At the r2SCAN level, a Zn atom (neighbours O at 1.93, 1.96, 1.97 and 2.05 Å; nearest metal Zn at 3.08 Å; 2.43 Å from the defect) at interstitial H (charge +1; as a hydroxyl; nearest metals Zn at 2.4 Å, Zn at 2.5 Å, Zn at 2.6 Å, Zn at 2.7 Å and In at 2.7 Å) in amorphous indium-zinc oxide (1:2 In:Zn) (remark: such values missed their lab check; a learned potential made the glass) shows a nuclear quadrupole coupling constant C_Q of ⁶⁷Zn of 14.7 MHz and an asymmetry ηQ of the quadrupole coupling tensor of 0.36. At the r2SCAN level, an O atom (bonded to 2 Ga and 1 Zn; 3.83 Å from the defect) at interstitial H (charge +1; as a hydroxyl; nearest metals Ga at 2.4 Å, Zn at 2.5 Å, Zn at 2.5 Å, Zn at 2.7 Å and Zn at 2.7 Å) in amorphous gallium-zinc oxide (1:2 Ga:Zn) (remark: not checked against measurements; a learned potential made the glass; includes a lasting rearrangement of the glass; without the cell's charged background, about 0.2 eV higher per unit of positive charge; with the core hole its sign may differ) shows an O 1s BE shift (initial state only) vs. mean O BE of the defect-free film of 0.26 eV and a defect-induced initial-state shift in the O 1s binding energy of the same atom of 0.11 eV.